Simulation summary

formula	case	functional	remark	result
a-InGaZnO₄ obtained at a quenching rate of 3 K ps⁻¹	O atom (bonded to 2 In and 1 Ga; 2.54 Å from the defect) at an O vacancy holding one H (charge +1; as H on metal; the missing O was bonded to 3 In and 1 Zn; nearest metals In at 2.1 Å, In at 2.1 Å, In at 2.5 Å, Zn at 2.7 Å and Ga at 3.1 Å)	HSE06 on r²SCAN geometries	such values missed their lab check; a learned potential made the glass	C_Q (e²qQ/h) of ¹⁷O 5.75 MHz
amorphous phase of In-Ga-Zn-O with 3:1:2 cation stoichiometry	O atom (bonded to 3 In and 1 Zn at 1.97 to 2.35 Å), pristine structure from quench run 5	HSE06 on r²SCAN geometries	such values missed their lab check; a learned potential made the glass	C_Q (e²qQ/h) of ¹⁷O -1.44 MHz
amorphous phase of In-Ga-Zn-O with 2:1:1 cation stoichiometry	O atom (bonded to 2 In and 1 Ga at 1.80 to 2.19 Å), pristine structure from quench run 1	HSE06 on r²SCAN geometries	such values missed their lab check; a learned potential made the glass	C_Q (e²qQ/h) of ¹⁷O 5.69 MHz
amorphous phase of In-Ga-Zn-O with 1:4:1 cation stoichiometry	O atom (bonded to 1 In, 1 Ga and 1 Zn; 3.68 Å from the defect) at interstitial H (charge -1; as a hydroxyl; nearest metals Ga at 2.6 Å, In at 2.7 Å, In at 2.8 Å, In at 2.9 Å and Zn at 2.9 Å)	DFT-r2SCAN	such values missed their lab check; a learned potential made the glass; metals trap two of the electrons, and in HSE06 such forms are almost never as stable as charge +1; includes a lasting rearrangement of the glass	C_Q (e²qQ/h) of ¹⁷O 5.39 MHz; asymmetry parameter of the nuclear quadrupole interaction 0.68
amorphous InGaO_x (In/Ga = 1/1)	O atom (bonded to 1 In and 2 Ga; 3.75 Å from the defect) at an O vacancy holding one H (charge -1; as H on metal; the missing O was bonded to 4 In; nearest metals In at 2.1 Å, In at 2.3 Å, In at 2.3 Å, In at 2.6 Å and Ga at 3.1 Å)	LAK on r²SCAN geometries	such values missed their lab check; a learned potential made the glass; it may ionize in a larger cell; metals trap two of the electrons, and in HSE06 such forms are almost never as stable as charge +1	C_Q (e²qQ/h) of ¹⁷O 4.82 MHz